At the r²SCAN, of the electrons alone, at long wavelengths level, stannite Cu₂BeSnS₄ shows a birefringence of 0.026 and a refractive index of 2.975.
At the optB86b-vdW level, HfTe₄ [P2₁/m, monoclinic] shows a density of 7.01 g/cm³ and an energy above competing phases of 27 meV/atom.
According to HSE06+D3, C6ON4 [P21/c] has a net magnetic moment of 0.00 μB/atom.
According to r²SCAN, Sc₂ZrAg [Fm3̄m, cubic] has a root-mean-square Fermi velocity of 4.04 10⁵ m/s, a plasma frequency along a of 3.16 eV, a plasma frequency along b of 3.16 eV and a plasma frequency along c of 3.16 eV.
According to r²SCAN, rutile TiO₂ [P4₂/mnm, tetragonal] has a shear modulus of 121 GPa and a Young's modulus of 309 GPa. As measured, it has a shear modulus of 111 GPa (rutile) and a Young's modulus of 293 GPa (rutile).
According to r²SCAN, ScTa2C3 [Immm] has a density of 10.77 g/cm³, an energy above competing phases of -10 meV/atom, a cohesive energy of 7.93 eV/atom and a states at Fermi level of 0.23 per eV per atom.
At the HSE06 level, CaHgO₂ [R3̄m, rhombohedral] shows a computed least direct gap of 4.25 eV and a computed band gap with spin-orbit coupling of 3.74 eV.
According to r²SCAN, Pt₃Pb₂Te₂ [Pmmn, orthorhombic] has a volume of 25.4 Å³/atom.
According to r²SCAN, Pt₃Cd₂ [P4/m, tetragonal] has a shear modulus of 52 GPa and a Young's modulus of 143 GPa.
According to r²SCAN+rVV10, the (101̄1) surface of Cs₃AuO [P6₃/mmc, hexagonal] has a surface energy of 0.27 J/m2.
According to r²SCAN, TmBiO₃ [R3c, rhombohedral] (remark: 4f levels left out) has a computed band gap of 3.56 eV.
According to r²SCAN, CaCu5-type YFe₅ has a density of 6.82 g/cm³, an energy above competing phases of 21 meV/atom, a cohesive energy of 4.57 eV/atom and a states at Fermi level of 0.81 per eV per atom.
At the r²SCAN+rVV10 level, Ag2InGaS4 [I-4] shows a shear modulus of 16 GPa and a Young's modulus of 43 GPa.
At the r²SCAN+rVV10 level, the (101̄7) surface of PbSnTeSe [R3m, rhombohedral] shows a surface energy of 0.40 J/m2.
According to HSE06, CuSiON [Cmce, orthorhombic] has a lattice thermal conductivity along a at 300 K by the Boltzmann equation in HSE06 of 38.51 W/(m K), a lattice thermal conductivity along b at 300 K by the Boltzmann equation in HSE06 of 25.02 W/(m K), a lattice thermal conductivity along c at 300 K by the Boltzmann equation in HSE06 of 36.79 W/(m K), a free path beyond which half of the heat is carried at 300 K by the Boltzmann equation in HSE06 of 64.4 nm, a mean lattice thermal conductivity with one isotope of each element at 300 K by the Boltzmann equation in HSE06 of 34.36 W/(m K) and a share of the heat-carrying phonons' scattering that is by four-phonon collisions at 300 K by the Boltzmann equation in HSE06 of 9.1 %.
According to r²SCAN, CaAl₂Ge₂ [P3̄m1, trigonal] has a shear modulus of 48 GPa and a Young's modulus of 115 GPa.